{"compound": "InZr4GeN2", "space_group": "P-6m2, #187", "system": "(11-20) slab, 6.5 Å film", "method": "r²SCAN", "WF [eV]": 3.36}
{"compound": "gamma-MnO2", "space_group": "C2/m, #12", "system": "(001) slab, 6.0 Å film", "method": "DFT-LDA", "remark": "not the ground state", "net magnetic moment μ [μB per atom]": 1.00}
{"compound": "TaW6Al", "space_group": "P4/mmm", "system": "neutral Al vacancy, 32-atom cell", "method": "HSE", "density of states within about 0.4 eV of the Fermi energy [states/eV per atom]": 0.540}
{"compound": "NaCN4H3O", "space_group": "Pmma, #51", "system": "nanosheet, 2 layers", "method": "MS1", "remark": "doubtful", "m_e* [m0]": 4.27}
{"compound": "Rh8Cr", "space_group": "I4/mmm, #139", "method": "HSE", "remark": "doubtful: it includes the strain energy of another functional's geometry", "formation energy [eV/atom]": 0.05}
{"compound": "Sr2AgBi", "space_group": "Fm-3m", "system": "(110) surface, 11.2 Å film", "method": "TM", "E_vac − E_CBM [eV]": 2.92}
{"compound": "AlSc3O6", "space_group": "C2/m, #12", "system": "point defect V(O)[0] (3-fold site), 40-atom cell", "method": "r²SCAN", "calculated maximum bandgap in the neighbourhood of the Fermi energy [eV]": 2.946, "calculated HOMO-LUMO energy gap ΔE_HL [eV]": 0.858}
{"compound": "NbLi5O5", "space_group": "C2/c, #15", "system": "point defect V(Li)[0] (site 1 of 3), 44-atom cell", "method": "HSE", "total magnetic moment per cell [μ_B]": 1}
{"compound": "Ru3CoAl4", "space_group": "I4/mmm", "system": "(100) surface, 6.2 Å film", "method": "HSE", "net magnetic moment μ [μB per atom]": 0.19}
{"compound": "Rh2CaBaGe2", "space_group": "P4mm, #99", "system": "point defect V(Rh)[0], 24-atom cell", "method": "r²SCAN", "mean outward relaxation of the nearest neighbours around the defect [Å]": -0.215, "maximum displacement of a host atom from its unrelaxed position [Å]": 0.272}
{"compound": "Pt2RhGe4", "space_group": "C2/m, #12", "system": "(010) slab, 5.0 Å film", "method": "WC", "WF [eV]": 4.59}
{"compound": "Pd8Si2P", "space_group": "C2/m, #12", "method": "HSEsol", "calculated electronic band gap [eV]": 0.00}
{"compound": "AlPd3", "space_group": "Pm-3m, #221", "method": "mBEEF", "density of states within about 0.4 eV of the Fermi energy [states/eV per atom]": 0.681}
{"compound": "GaVHf", "space_group": "Imma, #74", "system": "point defect W(V), 1 in 12", "method": "HSE", "density of states within about 0.4 eV of the Fermi energy [states/eV per atom]": 0.666}
{"compound": "MgHgGePbP4", "space_group": "I-4, #82", "method": "GGA-PBEsol", "mean atomic volume [A^3/atom]": 24.2}
{"compound": "SiSn", "space_group": "P2/m, #10", "system": "point defect V(Sn)[0] (next to 3 Si and 1 Sn), 24-atom cell, Sn-rich", "method": "MACE-MPA-0 (machine-learned potential)", "formation energy E_f [eV]": 0.53}